Within the mean of r²SCAN and BEEF-vdW, oxygen on Ta(110), after 100 L of O2 at 400 K (remark: a saddle wasn't confirmed) is found to have an adsorption energy of the last O atoms of -3.79 eV and a mean O adsorption energy of -4.52 eV.
Within HSE06 + spin-orbit coupling, the Sn-for-Si substitution in layer 2 of a-Ti$_{0.50}$(Si,Ge)0.50/Si$_{0.5}$Ge$_{0.5}$ interface sample 13 (site 1, NN: 1 Ge + 3 Si) is found to have a segregation energy from the bulk of 0.11 eV and a shift of the electron barrier of -0.005 eV.
Within r²SCAN (VASP, unrelaxed, k points: 4), As_Ge at the a-Ti$_{0.33}$(Si,Ge)0.67/Si$_{0.5}$Ge$_{0.5}$ contact (plane 2, site 3, 1 Ge + 3 Si neighbours, sample 3) is found to have a segregation energy from the bulk of -0.66 eV and a shift of the electron barrier of -0.610 eV.
Within r²SCAN (our DFT code, on VASP's structure), the Sb-doped a-Pt$_{0.50}$Si$_{0.50}$/Si contact (sample 1, dopant on Si site 1 in plane 4, with 4 Si neighbors) is found to have a segregation energy from the bulk of -0.63 eV and a shift of the electron barrier of -1.089 eV.
Within r²SCAN (VASP, on a learned potential's structure), S migration along the Si⁰-Si²⁺-O path at the Si(001)/SiO$_2$ interface under -1.5% strain (model B, entry 56, Si-Si bond length 2.36 Å, Si-O-Si bond angle 153°) is found to have a migration barrier of 3.13 eV.
oxygen on two atomic layers of palladium supported on the (111) face of platinum (strain +2.2%) was studied in RPA (GPAW), where its O adsorption energy from 1/2 to 1 ML equals 0 eV.
Ge moving along the O-Si⁴⁺-O linkage at the boundary of SiO$_2$ with (110)-oriented silicon (structure D, around site 25, 141° and 127° Si-O-Si bridges) was studied in HSE06 (CP2K, on relaxed structures), where its energy change in the hop equals 1.24 eV.
Within HSE06 (CP2K, on relaxed structures, basis: DZVP, mesh: 1), B hopping along Si⁴⁺-O-Si⁴⁺ in amorphous SiO2, model G (across 1: Si-O-Si 117°) is found to have a migration barrier of 1.39 eV.